Computed values

r²SCAN+D4 run on germanium diarsenide in Pbam, no. 55 finished: phononic thermal conductivity κph parallel to the crystallographic a axis at room temperature from the BTE at the r2SCAN level = 4.43 W/(m·K), κL along b at room temperature (r2SCAN, phonon BTE) = 1.43 W/(m·K), lattice thermal conductivity κL in the c direction at room temperature from the phonon BTE with the r2SCAN functional = 30.19 W/(m·K), four-phonon (4ph) share of scattering among the phonons responsible for heat transport at room temperature from the Peierls–Boltzmann equation in r2SCAN = 7.0 %, phonon mean free path at 50% cumulative lattice thermal conductivity at room temperature (BTE, r2SCAN) = 70.8 nm, direction-averaged phonon thermal conductivity of the isotopically pure crystal at room temperature from the Boltzmann transport equation with r2SCAN = 12.51 W/(m·K)
r²SCAN+rVV10 run on Sr2Cu2ZrS5 in C2/m finished: phononic thermal conductivity κph parallel to the crystallographic a axis at room temperature from the BTE at the r2SCAN level = 1.65 W/(m·K), κL along b at room temperature (r2SCAN, phonon BTE) = 3.34 W/(m·K), lattice thermal conductivity κL in the c direction at room temperature from the phonon BTE with the r2SCAN functional = 1.50 W/(m·K), phonon mean free path at 50% cumulative lattice thermal conductivity at room temperature (BTE, r2SCAN) = 13.5 nm, direction-averaged phonon thermal conductivity of the isotopically pure crystal at room temperature from the Boltzmann transport equation with r2SCAN = 2.17 W/(m·K), four-phonon (4ph) share of scattering among the phonons responsible for heat transport at room temperature from the Peierls–Boltzmann equation in r2SCAN = 14.2 %
r²SCAN+rVV10 run on AsInTeZn in R3m, no. 160 finished: phononic thermal conductivity κph parallel to the crystallographic a axis at room temperature from the BTE at the r2SCAN level = 13.20 W/(m·K), κL along b at room temperature (r2SCAN, phonon BTE) = 13.20 W/(m·K), lattice thermal conductivity κL in the c direction at room temperature from the phonon BTE with the r2SCAN functional = 10.54 W/(m·K), phonon mean free path at 50% cumulative lattice thermal conductivity at room temperature (BTE, r2SCAN) = 195.8 nm, direction-averaged phonon thermal conductivity of the isotopically pure crystal at room temperature from the Boltzmann transport equation with r2SCAN = 12.50 W/(m·K), four-phonon (4ph) share of scattering among the phonons responsible for heat transport at room temperature from the Peierls–Boltzmann equation in r2SCAN = 15.1 %
r²SCAN run on FeSi-type RuSi in P213 finished: phononic thermal conductivity κph parallel to the crystallographic a axis at room temperature from the BTE at the r2SCAN level = 16.02 W/(m·K), κL along b at room temperature (r2SCAN, phonon BTE) = 16.02 W/(m·K), lattice thermal conductivity κL in the c direction at room temperature from the phonon BTE with the r2SCAN functional = 16.02 W/(m·K), phonon mean free path at 50% cumulative lattice thermal conductivity at room temperature (BTE, r2SCAN) = 71.4 nm, direction-averaged phonon thermal conductivity of the isotopically pure crystal at room temperature from the Boltzmann transport equation with r2SCAN = 16.69 W/(m·K), Γ_4ph/Γ_total of heat-carrying phonons (r2SCAN, 300 K) = 3.62 %